| crystal | theory | remark | result |
|---|---|---|---|
| non-crystalline Hf-Si-Ta-O (cation ratio Hf:Si:Ta = 50:45:5) | r2SCAN+rVV10 | a learned potential made the glass; this method failed its lab check; its conductivities tend to be low | Allen–Feldman κ at 100 K 0.321 W m⁻¹ K⁻¹; Allen–Feldman κ at 150 K 0.429 W m⁻¹ K⁻¹; Allen–Feldman κ at 200 K 0.507 W m⁻¹ K⁻¹; Allen–Feldman κ at 250 K 0.565 W m⁻¹ K⁻¹; Allen–Feldman κ at 400 K 0.670 W m⁻¹ K⁻¹; Allen–Feldman κ at 500 K 0.708 W m⁻¹ K⁻¹ |
| amorphous C63Si37 at 2.143 g/cm³ | r2SCAN+rVV10 | a learned potential made the glass; this method failed its lab check; its conductivities tend to be low | Allen–Feldman κ at 600 K 1.07 W m⁻¹ K⁻¹ |
| non-crystalline Sr/Al-doped SiO₂ (8 cation % Sr and 6 cation % Al) | r2SCAN+rVV10 | a learned potential made the glass; the cells have voids; this method failed its lab check; its conductivities tend to be low | Allen–Feldman κ at 600 K 1.10 W m⁻¹ K⁻¹ |
| non-crystalline Y-Zr-La-O (cation ratio Y:Zr:La = 36:35:29) | r2SCAN+rVV10 | a learned potential made the glass; this method failed its lab check; its conductivities tend to be low | Allen–Feldman κ at 600 K 0.963 W m⁻¹ K⁻¹ |